{"compound": "α-cristobalite SiO2 (101) with silanol number α_OH = 4.9 nm⁻² (single silanols)", "system": "N atom (in C6H16MoN3; bonded to 2 C and Mo) of the adsorbed product of the step O-Mo(NtBu)2(NMe2)* → O-Mo(NtBu)(NMe2)(NH)* + Me2C=CH2 (earlier: Mo(NtBu)2(NMe2)2 binds at O-H and loses NMe2 as HNMe2), adsorbed at an areal density of 0.61/nm²", "method": "r2SCAN on r2SCAN+rVV10 geometries", "remark": "the product may have lower forms", "initial-state Bader charge of N (no core hole) [e]": -1.21, "Bader atomic charge q(N) in the core-hole final state, hole charge counted [e]": -1.16, "Bader electrons gained by the adsorbate upon core-hole creation (overestimates the charge transfer)": 0.14}